Simulation summary

With PBEsol, we obtain for the band of the Si-O stretch of OH bonded to Hf and Si (one mode per cell) at the reacting site after the step O-HfBr3* + H2O → O-HfBr2(OH)* + HBr (earlier: HfBr4 binds at O-H and loses Br as HBr) on (101) surface of α-cristobalite SiO2 with 4.9 Q³ silanols/nm² (cell covering 1.6 square nanometres) (remark: such values missed their lab check in r2SCAN+rVV10; the product may have lower forms) a harmonic normal-mode frequency of 862 1/cm.

Calculations on the band of the N-H stretch of hydrogen-bonded NH2 bonded to Hf and Si (the higher in wavenumber of 2 such; one mode per cell) at the reacting site before the step N-H* + N-Hf(NH2)3* → (N)2Hf(NH2)2* + NH3 (earlier: HfCl4 binds at N-H and loses Cl as HCl, then NH3 replaces the grafted group's Cl with NH2, releasing HCl (three times)) on β-Si3N4(0001) with 6.0 NH2 and 6.0 NH per nm² (1.5 nm² cell) with rev-vdW-DF2 (remark: such values missed their lab check in r2SCAN+rVV10) yield a harmonic normal-mode frequency of 3239 1/cm.

With r2SCAN+rVV10, we obtain for the band of the rock of CH3 bonded to N (the 2nd highest in wavenumber of 4 such; one mode per cell) at the reacting site before the step O-H* + O-SiMe2(NMe2)* → (O)2SiMe2* + HNMe2 (earlier: SiMe2(NMe2)2 binds at O-H and loses NMe2 as HNMe2) on amorphous InGaZnO4 with a surface OH density of 6.9 nm⁻² (cell covering 1.2 square nanometres) (remark: such values missed their lab check in r2SCAN+rVV10; one small patch, and a learned potential made the glass) a harmonic normal-mode frequency of 1178 1/cm and a harmonic wavenumber after deuteration (H → D) of 951 1/cm.

Calculations on the silicon-oxygen pair (Si_Hf–O_i) in HfO2 (Pca21) (charge 0, C1 symmetry, local vibrational mode: the only one, mainly a stretch of O-O) with PBEsol at r2SCAN's lattice (remark: its lab check passed, but had no case like this; the structure may be metastable in r2SCAN) yield a mode frequency (harmonic) of 1004 1/cm.

With RPBE at r2SCAN's lattice, we obtain for the carbon-copper pair (C_O–Cu_i) in corundum (Al2O3) (charge 0, C1 symmetry, local vibrational mode: the highest of 2) (remark: its lab check passed, but had no case like this) a mode frequency (harmonic) of 963 1/cm.